{"formula": "Pca21-phase ZrO2 with aluminum on 6.25% of its cation sites, 1.56% of its O sites vacant to compensate and a further 3.12% vacant without compensation", "case": "no applied stress, one SQS realization with cell contents Zr30Al2O61", "xc": "DFT-HSE06", "remark": "not checked against measurements", "lattice parameter a [Å]": 5.241, "unit-cell parameter b [Å]": 5.031, "lattice constant c [Å]": 5.046}
{"formula": "beryllium- and antimony-doped TiO2 anatase (1 Be and 2 Sb in place of titanium in 8 formula units)", "case": "lowest-energy configuration found, zero stress, space group P1, axes of the ideal anatase cell with a ≤ b", "xc": "DFT (LDA)", "remark": "not checked against measurements", "lattice parameter a [Å]": 3.781, "b lattice parameter [Å]": 3.781, "lattice parameter c [Å]": 9.632, "V/Z [Å³]": 34.42, "maximum deviation from 90° of the angles between lattice vectors [°]": 0.8}
{"formula": "(001)-oriented TiO2/HfO2 superlattice in the rutile structure", "case": "P42/mnm phase, 2/1 cation-layer periodicity, no external stress, ideal rutile frame with a ≤ b", "xc": "DFT (LDA)", "remark": "not checked against measurements; the rutile cell can't hold a distortion that may lower it; functionals give different space groups", "lattice parameter a [Å]": 4.632, "b lattice parameter [Å]": 4.632, "lattice parameter c [Å]": 3.012, "V/Z [Å³]": 32.31}
{"formula": "polar orthorhombic (Pca21) Hf0.5Zr0.5O2 with Al on 6.25% of the cation sites, Ga on 6.25% of the cation sites and compensating vacancies on 3.12% of the O sites", "case": "stress-free, one quasi-random Hf14Zr14Al2Ga2O62 cell", "xc": "r2SCAN+rVV10", "remark": "not checked against measurements; the polar phase is strongly distorted", "lattice parameter a [Å]": 5.249, "unit-cell parameter b [Å]": 5.008, "lattice constant c [Å]": 5.052}
{"formula": "wurtzite GaN with B on 20.8% of the cation sites", "case": "stress-free, one quasi-random Ga38B10N48 cell", "xc": "DFT (LDA)", "remark": "not checked against measurements", "lattice parameter a [Å]": 3.019, "lattice constant c [Å]": 4.968}
{"formula": "polar orthorhombic (Pca21) ZrO2 with Mg on 9.38% of the cation sites and compensating vacancies on 4.69% of the O sites", "case": "stress-free, one quasi-random Zr29Mg3O61 cell", "xc": "DFT-r2SCAN", "remark": "not checked against measurements; a more distorted form of the stress-free polar phase is lower", "lattice parameter a [Å]": 5.228, "unit-cell parameter b [Å]": 5.090, "lattice constant c [Å]": 5.098}
{"formula": "Cd-doped polar orthorhombic Hf0.5Zr0.5O2 (Pca2₁) with Cd on 3.12% of cation sites and charge-compensating vacancies on 1.56% of O sites", "case": "no applied stress, one SQS realization with cell contents Zr16Hf15CdO63", "xc": "DFT-HSE06", "remark": "not checked against measurements", "lattice parameter a [Å]": 5.257, "unit-cell parameter b [Å]": 5.048, "lattice constant c [Å]": 5.091}
{"formula": "wz-Al0.67Sc0.33N:Ca,Si with 4.17% Ca and 4.17% Si as percentages of all cation sites", "case": "no applied stress, one SQS realization with cell contents Al28Sc16Si2Ca2N48", "xc": "r2SCAN+rVV10", "remark": "not checked against measurements", "lattice parameter a [Å]": 3.278, "lattice constant c [Å]": 5.033}
{"formula": "Y-doped polar orthorhombic ZrO2 (Pca2₁) with Y on 6.25% of cation sites and charge-compensating vacancies on 1.56% of O sites", "case": "(001)-oriented film at +1% biaxial strain, single Zr30Y2O63 special quasirandom structure", "xc": "DFT-PBEsol", "remark": "not checked against measurements", "lattice parameter a [Å]": 5.318, "unit-cell parameter b [Å]": 5.116, "lattice constant c [Å]": 5.067}
{"formula": "wz-GaN:Zn,Si with 8.33% Zn and 8.33% Si as percentages of all cation sites", "case": "(0001)-oriented film at -2% biaxial strain, single Ga40Zn4Si4N48 special quasirandom structure", "xc": "DFT-PBEsol", "remark": "not checked against measurements", "lattice parameter a [Å]": 3.104, "lattice constant c [Å]": 5.221}
{"formula": "B-doped polar orthorhombic Hf0.5Zr0.5O2 (Pca2₁) with B on 12.5% of cation sites and charge-compensating vacancies on 3.12% of O sites", "case": "no applied stress, one SQS realization with cell contents Hf14Zr14B4O62", "xc": "DFT-PBEsol", "remark": "not checked against measurements", "lattice parameter a [Å]": 5.223, "unit-cell parameter b [Å]": 5.098, "lattice constant c [Å]": 5.007}
{"formula": "Cr-doped wurtzite AlN with Cr on 50% of cation sites", "case": "no applied stress, one SQS realization with cell contents Al24Cr24N48", "xc": "DFT-r2SCAN", "remark": "not checked against measurements; an electronic state is unsure", "lattice parameter a [Å]": 3.247, "lattice constant c [Å]": 4.706}